compound & case & functional & total spin moment for q = +2 [Bohr magnetons] & total spin moment for q = +1 [Bohr magnetons] & total spin moment for q = 0 [Bohr magnetons] & total spin moment for q = -1 [Bohr magnetons] & total spin moment for q = -2 [Bohr magnetons] \\
\hline
monoclinic HfO$_2$ & Al–vacancy complex (Al$_{Hf}$–V$_{O}$) & HSE & 1 & 0 & 1 & 0 & 1 \\